Simulation summary

- PbSbO2At (space group Cmcm), 121Sb Mössbauer effect: DFT (r2SCAN) isomer shift at Sb nuclei (InSb standard) -4.57 mm/s, quadrupole coupling eQV_zz at the Sb site 10.95 mm/s, V_zz at the Sb nucleus -25.0 ×10²¹ V/m², quadrupole asymmetry parameter for antimony 0.24
- calcium rhodium arsenide CaRhAs (space group I4/mmm): DFT (r2SCAN) electronic DOS at the Fermi energy 0.56 per eV per atom
- calcium bismuth rhodium oxide CaBi2RhO6 (space group P21/c): DFT (r2SCAN) Pugh's ratio B/G 1.52, longitudinal elastic wave velocity (v_l) 4.24 km/s, speed of sound (transverse waves) 2.51 km/s, Debye sound velocity v_D 2.78 km/s, θ_D 346 K, minimum lattice contribution to the thermal conductivity 0.90 W/(m·K)
- intermetallic Sr2MgGa4Al3 (space group P-4m2): DFT (r2SCAN) avg. Bader charge (Sr) 1.35 e, avg. Bader charge (Mg) 1.47 e, avg. Bader charge (Ga) -1.64 e, avg. Bader charge (Al) 0.80 e
- cesium yttrium manganese selenide CsYMnSe3 (space group Cmcm): DFT (r2SCAN) mean Mn spin moment together with the spin it induces in its surroundings 4.9 μB
- calcium lanthanum nickel germanide CaLaNi4Ge4 (space group P4/mmm): DFT (r2SCAN) formation energy from the elements -0.62 eV atom⁻¹
- zirconium gold phosphide Zr2AuP (space group R-3m): DFT (r2SCAN) stiffness matrix element C11 192 GPa, stiffness matrix element C12 82.5 GPa, stiffness matrix element C13 109 GPa, stiffness matrix element C33 188 GPa, stiffness matrix element C44 83.4 GPa, stiffness matrix element C14 35.6 GPa
- Ca2CuAu7 (space group P-4m2): DFT (r2SCAN) minimum Au–Au interatomic distance 2.68 Å, shortest Cu–Au bond length 2.74 Å, shortest Ca–Au bond length 3.08 Å
- barium palladium indium germanide BaPd2InGe (space group P4/nmm): DFT (r2SCAN) number of electrons in occupied 5p states per In atom 2.1, mean energy of the filled indium 5p states measured from the Fermi level -2.81 eV, number of electrons in occupied 4s states per Ge atom 1.6, mean energy of the filled germanium 4s states measured from the Fermi level -8.68 eV, number of electrons in occupied 4p states per Ge atom 3.0, mean energy of the filled germanium 4p states measured from the Fermi level -2.89 eV
- C14H12Co3N2O12 (space group P-1): r²SCAN+rVV10 stiffness matrix element C45 3.5 GPa, stiffness matrix element C46 -2.7 GPa, stiffness matrix element C56 -5.6 GPa
- intermetallic Ba2Pd3Ga5 (space group Ibam): DFT (r2SCAN) small-sphere absorption in water over the 400–700 nm range 27 μm²/μm³, small-sphere absorption in water over the 700–1350 nm range 4.6 μm²/μm³
- MgTiCu4In2 (space group P4/mmm): DFT (r2SCAN) atomic volume 15.3 Å^3/atom